According to DFT-r2SCAN, CoBe4Al (F-43m) has a bulk modulus of 161 GPa.

According to r2SCAN+rVV10, KSr2Ni5Ge5 (P4/nmm) (without spin polarization) has a density of 5.56 g/cm³, a cohesive energy of 4.26 eV/atom and a states at Fermi level of 0.563 per eV per atom.

At the HSEsol level, Ba24AuIn15P32 (P1) shows a volume of 29 Å³ per atom.

At the DFT-r2SCAN level, the (011) surface of Hg2Nb2O7 (Ima2) (remark: may be polar) shows a surface energy of 1.1 J/m².